Within ωB97M-V/SMD//B3LYP-D4, the aqueous cleavage of the Si-Si bond of Si(OH)-Si across the dimer of a nine-atom cage cut from Si(100) and capped with H (a cluster model of silicon) by F⁻ (3 additional explicit water molecules, 1 M etchant, associative mechanism) (remark: this method missed its lab check) is found to have an Eel(TS1, Si-F formation) − Eel(separated reactants) of -38.4 kJ mol⁻¹. Within ωB97M-V/SMD//B3LYP-D4, the aqueous oxidation of the Si-H bond of Si(SiH3)2F-H (a cluster model of silicon) by H2O2 with NH3 (3 further explicit waters, etchant at 1 mol/L, its parts already together, multistep oxidation) (remark: this method missed its lab check; no saddle was found, so a constrained structure stands in for it) is found to have an electronic energy of TS1 (Si–O bond formation and H transfer) relative to the separated reactants of -17.6 kJ mol⁻¹.